Calculated properties

compound & case & method & remark & result \\
\hline
amorphous InGaZnO4 & O atom (neighbours Ga at 1.84 Å (which has 4 O), Zn at 1.93 Å (4 O), Zn at 2.05 Å (4 O), Zn at 2.27 Å (6 O)), defect-free quenched configuration #7, spectral broadening 1 eV, measured ZnO peak used as the energy calibration standard & r2SCAN with half a core hole & such values missed their lab check; a learned potential made the glass & photon energy at which the O K-edge absorption cross section first reaches 0.25 Mb 532.45 eV; centre of gravity of the oxygen K-edge X-ray absorption spectrum over 528–548 eV 539.02 eV; E_peak (O K-edge XAS, peak 1 of 2) 535.2 eV; O K-edge absorption peak energy (2nd of 2 peaks) 541.1 eV \\
non-crystalline In–Ga–Zn oxide with [In]:[Ga]:[Zn] = 5:1:6 & O atom (neighbours In at 2.07 Å (which has 5 O), In at 2.07 Å (5 O), In at 2.12 Å (5 O); 2.74 Å from the defect) at an O vacancy (charge +2; the missing O was bonded to 1 In, 1 Ga and 1 Zn; nearest metals Zn at 2.4 Å, Ga at 2.7 Å, In at 2.8 Å, Zn at 3.2 Å and Zn at 3.3 Å), broadening width 1 eV, energies corrected to reproduce the experimental peak in ZnO & r2SCAN with half a core hole & such values missed their lab check; a learned potential made the glass & photon energy at which the O K-edge absorption cross section first reaches 0.25 Mb 531.02 eV; centre of gravity of the oxygen K-edge X-ray absorption spectrum over 528–548 eV 538.31 eV; E_peak (O K-edge XAS, peak 1 of 3) 533.2 eV; O K-edge absorption peak energy (2nd of 3 peaks) 538.0 eV; O K-edge absorption peak energy (3rd of 3 peaks) 542.4 eV \\
non-crystalline In–Ga–Zn oxide with [In]:[Ga]:[Zn] = 2:1:1 & O atom (neighbours Zn at 1.93 Å (which has 4 O), Zn at 1.95 Å (4 O), In at 2.14 Å (6 O), Ga at 2.16 Å (5 O); 3.12 Å from the defect) at an O vacancy (charge 0; the missing O was bonded to 1 Ga and 2 Zn; nearest metals Ga at 1.6 Å, Zn at 1.6 Å, Zn at 2.8 Å, Zn at 3.0 Å and Zn at 3.3 Å), broadening width 1 eV, energies corrected to reproduce the experimental peak in ZnO & r2SCAN with half a core hole & such values missed their lab check; a learned potential made the glass & photon energy at which the O K-edge absorption cross section first reaches 0.25 Mb 531.93 eV; centre of gravity of the oxygen K-edge X-ray absorption spectrum over 528–548 eV 538.83 eV; E_peak (O K-edge XAS, peak 1 of 2) 535.1 eV; O K-edge absorption peak energy (2nd of 2 peaks) 539.3 eV \\
non-crystalline In–Ga–Zn oxide with [In]:[Ga]:[Zn] = 1:3:6 & O atom (neighbours Zn at 1.90 Å (which has 5 O), Zn at 1.91 Å (4 O), Zn at 1.97 Å (4 O), Zn at 2.02 Å (4 O)), quenched sample #4, defects: none, rearranged to lower energy, broadening: 1 eV, energy calibration: measured ZnO peak & r2SCAN with half a core hole & such values missed their lab check; a learned potential made the glass & photon energy at which the O K-edge absorption cross section first reaches 0.25 Mb 532.52 eV; centre of gravity of the oxygen K-edge X-ray absorption spectrum over 528–548 eV 539.23 eV; E_peak (O K-edge XAS, peak 1 of 3) 534.3 eV; O K-edge absorption peak energy (2nd of 3 peaks) 536.7 eV; O K-edge absorption peak energy (3rd of 3 peaks) 546.0 eV \\
amorphous In-Ga-Zn oxide (In:Ga:Zn = 4:2:3) & O atom (neighbours Zn at 2.00 Å (which has 4 O), Zn at 2.04 Å (4 O), Zn at 2.05 Å (4 O), In at 2.11 Å (4 O)), defect-free, quenched sample 4, 1 eV broadening, energy scale calibrated to ZnO's measured peak & LAK with a full core hole on r2SCAN geometries & such values missed their lab check; a learned potential made the glass & photon energy at which the O K-edge absorption cross section first reaches 0.25 Mb 531.45 eV; centre of gravity of the oxygen K-edge X-ray absorption spectrum over 528–548 eV 538.18 eV; E_peak (O K-edge XAS, peak 1 of 3) 532.6 eV; O K-edge absorption peak energy (2nd of 3 peaks) 537.7 eV; O K-edge absorption peak energy (3rd of 3 peaks) 542.1 eV \\
non-crystalline In–Ga–Zn oxide with [In]:[Ga]:[Zn] = 1:3:2 & O atom (of a hydroxyl; neighbours Zn at 1.97 Å (which has 4 O), In at 2.11 Å (6 O); H at 0.984 Å; 0.98 Å from the defect) at interstitial H (charge +1; as a hydroxyl; nearest metals Zn at 2.5 Å, In at 2.7 Å, Zn at 2.8 Å, Ga at 3.0 Å and Zn at 3.0 Å), broadening width 1 eV, energies corrected to reproduce the experimental peak in ZnO & r2SCAN with a full core hole & such values missed their lab check; a learned potential made the glass & photon energy at which the O K-edge absorption cross section first reaches 0.25 Mb 533.56 eV; centre of gravity of the oxygen K-edge X-ray absorption spectrum over 528–548 eV 539.16 eV; O K-edge absorption peak energy (single peak) 538.7 eV \\
amorphous oxide of In and Ga in the atomic ratio 3:1 & O atom (neighbours In at 2.14 Å (which has 6 O), In at 2.19 Å (6 O), In at 2.19 Å (6 O), In at 2.35 Å (6 O)), defect-free quenched configuration #4, spectral broadening 1 eV, measured ZnO peak used as the energy calibration standard & LAK with a full core hole on r2SCAN geometries & such values missed their lab check; a learned potential made the glass & photon energy at which the O K-edge absorption cross section first reaches 0.25 Mb 531.64 eV; centre of gravity of the oxygen K-edge X-ray absorption spectrum over 528–548 eV 538.07 eV; E_peak (O K-edge XAS, peak 1 of 3) 533.5 eV; O K-edge absorption peak energy (2nd of 3 peaks) 536.2 eV; O K-edge absorption peak energy (3rd of 3 peaks) 538.6 eV \\
non-crystalline In–Ga–Zn oxide with [In]:[Ga]:[Zn] = 5:1:3 & O atom (neighbours Zn at 1.98 Å (which has 5 O), Zn at 2.06 Å (4 O), In at 2.13 Å (5 O), In at 2.17 Å (6 O)), defect-free quenched configuration #1, spectral broadening 1 eV, measured ZnO peak used as the energy calibration standard & r2SCAN with a full core hole & such values missed their lab check; a learned potential made the glass & photon energy at which the O K-edge absorption cross section first reaches 0.25 Mb 531.90 eV; centre of gravity of the oxygen K-edge X-ray absorption spectrum over 528–548 eV 538.29 eV; E_peak (O K-edge XAS, peak 1 of 3) 533.7 eV; O K-edge absorption peak energy (2nd of 3 peaks) 536.9 eV; O K-edge absorption peak energy (3rd of 3 peaks) 540.7 eV \\
non-crystalline In–Ga–Zn oxide with [In]:[Ga]:[Zn] = 3:1:1 & O atom (neighbours In at 2.07 Å (which has 5 O), In at 2.18 Å (6 O), In at 2.25 Å (6 O)), defect-free quenched configuration #4, spectral broadening 1 eV, measured ZnO peak used as the energy calibration standard & LAK with a full core hole on r2SCAN geometries & such values missed their lab check; a learned potential made the glass & photon energy at which the O K-edge absorption cross section first reaches 0.25 Mb 530.61 eV; centre of gravity of the oxygen K-edge X-ray absorption spectrum over 528–548 eV 537.88 eV; E_peak (O K-edge XAS, peak 1 of 2) 532.7 eV; O K-edge absorption peak energy (2nd of 2 peaks) 537.3 eV \\
amorphous In-Ga-Zn oxide (In:Ga:Zn = 4:1:1) & O atom (of a hydroxyl; neighbours In at 2.12 Å (which has 5 O), In at 2.21 Å (6 O), Zn at 2.36 Å (5 O); H at 0.984 Å; 0.98 Å from the defect) at interstitial H (charge +1; as a hydroxyl; nearest metals Ga at 2.5 Å, In at 2.5 Å, In at 2.5 Å, Zn at 2.7 Å and In at 3.3 Å), 1 eV broadening, energy scale calibrated to ZnO's measured peak & r2SCAN with a full core hole & such values missed their lab check; a learned potential made the glass & photon energy at which the O K-edge absorption cross section first reaches 0.25 Mb 533.19 eV; centre of gravity of the oxygen K-edge X-ray absorption spectrum over 528–548 eV 539.36 eV; E_peak (O K-edge XAS, peak 1 of 4) 534.8 eV; O K-edge absorption peak energy (2nd of 4 peaks) 536.7 eV; O K-edge absorption peak energy (3rd of 4 peaks) 539.5 eV; position of the 4th of 4 absorption peaks at the O K edge 542.8 eV \\
amorphous oxide of In and Ga in the atomic ratio 1:1 & O atom (neighbours Ga at 1.93 Å (which has 5 O), In at 2.02 Å (5 O), In at 2.13 Å (6 O)), defect-free quenched configuration #3, spectral broadening 1 eV, measured ZnO peak used as the energy calibration standard & r2SCAN with a full core hole & such values missed their lab check; a learned potential made the glass & photon energy at which the O K-edge absorption cross section first reaches 0.25 Mb 531.41 eV; centre of gravity of the oxygen K-edge X-ray absorption spectrum over 528–548 eV 538.55 eV; E_peak (O K-edge XAS, peak 1 of 4) 533.0 eV; O K-edge absorption peak energy (2nd of 4 peaks) 535.6 eV; O K-edge absorption peak energy (3rd of 4 peaks) 539.4 eV; position of the 4th of 4 absorption peaks at the O K edge 543.7 eV \\
non-crystalline In–Ga–Zn oxide with [In]:[Ga]:[Zn] = 2:2:1 & O atom (of a hydroxyl; neighbours Zn at 1.99 Å (which has 4 O), In at 2.16 Å (6 O), In at 2.51 Å (6 O); H at 0.971 Å; 0.97 Å from the defect) at interstitial H (charge +1; as a hydroxyl; nearest metals Zn at 2.3 Å, In at 2.5 Å, Zn at 2.6 Å, In at 2.6 Å and In at 2.8 Å), broadening width 1 eV, energies corrected to reproduce the experimental peak in ZnO & r2SCAN with a full core hole & such values missed their lab check; a learned potential made the glass & photon energy at which the O K-edge absorption cross section first reaches 0.25 Mb 533.68 eV; centre of gravity of the oxygen K-edge X-ray absorption spectrum over 528–548 eV 539.16 eV; E_peak (O K-edge XAS, peak 1 of 2) 535.8 eV; O K-edge absorption peak energy (2nd of 2 peaks) 539.0 eV \\
amorphous Ga2O3 & O atom (neighbours Ga at 1.79 Å (which has 4 O), Ga at 1.79 Å (4 O)), defect-free quenched configuration #2, spectral broadening 1 eV, measured ZnO peak used as the energy calibration standard & r2SCAN with half a core hole & such values missed their lab check; a learned potential made the glass & photon energy at which the O K-edge absorption cross section first reaches 0.25 Mb 532.14 eV; centre of gravity of the oxygen K-edge X-ray absorption spectrum over 528–548 eV 539.17 eV; E_peak (O K-edge XAS, peak 1 of 4) 534.3 eV; O K-edge absorption peak energy (2nd of 4 peaks) 536.2 eV; O K-edge absorption peak energy (3rd of 4 peaks) 540.9 eV; position of the 4th of 4 absorption peaks at the O K edge 543.8 eV \\
amorphous In-Ga-Zn oxide (In:Ga:Zn = 2:1:2) & O atom (neighbours Ga at 1.80 Å (which has 5 O), Zn at 1.94 Å (4 O), In at 2.08 Å (6 O)), defect-free, quenched sample 2, 1 eV broadening, energy scale calibrated to ZnO's measured peak & r2SCAN with half a core hole & such values missed their lab check; a learned potential made the glass & photon energy at which the O K-edge absorption cross section first reaches 0.25 Mb 532.76 eV; centre of gravity of the oxygen K-edge X-ray absorption spectrum over 528–548 eV 538.91 eV; E_peak (O K-edge XAS, peak 1 of 3) 534.9 eV; O K-edge absorption peak energy (2nd of 3 peaks) 538.2 eV; O K-edge absorption peak energy (3rd of 3 peaks) 540.7 eV \\
amorphous In-Ga-Zn oxide (In:Ga:Zn = 1:1:2) & O atom (neighbours Ga at 1.80 Å (which has 4 O), Zn at 1.91 Å (4 O), Zn at 1.95 Å (4 O)), defect-free, quenched sample 2, 1 eV broadening, energy scale calibrated to ZnO's measured peak & LAK with a full core hole on r2SCAN geometries & such values missed their lab check; a learned potential made the glass & photon energy at which the O K-edge absorption cross section first reaches 0.25 Mb 532.12 eV; centre of gravity of the oxygen K-edge X-ray absorption spectrum over 528–548 eV 538.48 eV; O K-edge absorption peak energy (single peak) 535.8 eV \\
non-crystalline In–Ga–Zn oxide with [In]:[Ga]:[Zn] = 1:1:4 & O atom (neighbours Zn at 2.01 Å (which has 4 O), Zn at 2.02 Å (4 O), Zn at 2.05 Å (4 O), Zn at 2.07 Å (4 O); 1.93 Å from the defect) at an O vacancy (charge +2; the missing O was bonded to 4 Zn; nearest metals Zn at 2.0 Å, Zn at 2.1 Å, Zn at 2.2 Å, Zn at 2.8 Å and Zn at 3.3 Å), broadening width 1 eV, energies corrected to reproduce the experimental peak in ZnO & LAK with a full core hole on r2SCAN geometries & such values missed their lab check; a learned potential made the glass & photon energy at which the O K-edge absorption cross section first reaches 0.25 Mb 531.41 eV; centre of gravity of the oxygen K-edge X-ray absorption spectrum over 528–548 eV 538.45 eV; E_peak (O K-edge XAS, peak 1 of 3) 534.4 eV; O K-edge absorption peak energy (2nd of 3 peaks) 538.4 eV; O K-edge absorption peak energy (3rd of 3 peaks) 542.3 eV \\
amorphous In-Ga-Zn oxide (In:Ga:Zn = 3:1:2) & O atom (of a hydroxyl; neighbours Ga at 1.92 Å (which has 5 O), Zn at 2.07 Å (4 O), In at 2.52 Å (5 O); H at 0.992 Å; 0.99 Å from the defect) at interstitial H (charge +1; as a hydroxyl; nearest metals Zn at 2.3 Å, Ga at 2.4 Å, Zn at 2.7 Å, In at 2.8 Å and Ga at 2.9 Å), 1 eV broadening, energy scale calibrated to ZnO's measured peak & r2SCAN with a full core hole & such values missed their lab check; a learned potential made the glass & photon energy at which the O K-edge absorption cross section first reaches 0.25 Mb 534.11 eV; centre of gravity of the oxygen K-edge X-ray absorption spectrum over 528–548 eV 539.42 eV; O K-edge absorption peak energy (single peak) 537.4 eV \\
amorphous oxide of In and Zn in the atomic ratio 1:3 & O atom (neighbours Zn at 1.97 Å (which has 4 O), Zn at 1.99 Å (4 O), Zn at 1.99 Å (4 O), In at 2.16 Å (5 O)), defect-free quenched configuration #1, spectral broadening 1 eV, measured ZnO peak used as the energy calibration standard & r2SCAN with half a core hole & such values missed their lab check; a learned potential made the glass & photon energy at which the O K-edge absorption cross section first reaches 0.25 Mb 531.88 eV; centre of gravity of the oxygen K-edge X-ray absorption spectrum over 528–548 eV 538.73 eV; E_peak (O K-edge XAS, peak 1 of 5) 533.2 eV; O K-edge absorption peak energy (2nd of 5 peaks) 535.5 eV; O K-edge absorption peak energy (3rd of 5 peaks) 537.8 eV; position of the 4th of 5 absorption peaks at the O K edge 542.8 eV \\
amorphous In2O3 & O atom (neighbours In at 2.04 Å (which has 5 O), In at 2.06 Å (6 O), In at 2.06 Å (5 O)), defect-free, quenched sample 2, 1 eV broadening, energy scale calibrated to ZnO's measured peak & r2SCAN with half a core hole & such values missed their lab check; a learned potential made the glass & photon energy at which the O K-edge absorption cross section first reaches 0.25 Mb 531.32 eV; centre of gravity of the oxygen K-edge X-ray absorption spectrum over 528–548 eV 538.40 eV; E_peak (O K-edge XAS, peak 1 of 2) 533.0 eV; O K-edge absorption peak energy (2nd of 2 peaks) 538.3 eV \\
non-crystalline In–Ga–Zn oxide with [In]:[Ga]:[Zn] = 1:2:1 & mean spectrum of 8 random O atoms, defect-free quenched configuration #1, spectral broadening 1 eV, measured ZnO peak used as the energy calibration standard & r2SCAN with a full core hole & such values missed their lab check; a learned potential made the glass & photon energy at which the O K-edge absorption cross section first reaches 0.25 Mb 532.09 eV; centre of gravity of the oxygen K-edge X-ray absorption spectrum over 528–548 eV 538.47 eV; O K-edge absorption peak energy (single peak) 535.4 eV \\
non-crystalline In–Ga–Zn oxide with [In]:[Ga]:[Zn] = 10:1:1 & O atom (neighbours In at 2.07 Å (which has 5 O), In at 2.10 Å (6 O), In at 2.13 Å (6 O); 2.88 Å from the defect) at an O vacancy (charge 0; the missing O was bonded to 3 In; nearest metals In at 1.9 Å, In at 2.0 Å, In at 2.3 Å, In at 3.5 Å and In at 3.8 Å), broadening width 1 eV, energies corrected to reproduce the experimental peak in ZnO & r2SCAN with a full core hole & such values missed their lab check; a learned potential made the glass; it may ionize in a larger cell & photon energy at which the O K-edge absorption cross section first reaches 0.25 Mb 530.85 eV; centre of gravity of the oxygen K-edge X-ray absorption spectrum over 528–548 eV 538.02 eV; E_peak (O K-edge XAS, peak 1 of 2) 533.5 eV; O K-edge absorption peak energy (2nd of 2 peaks) 539.3 eV \\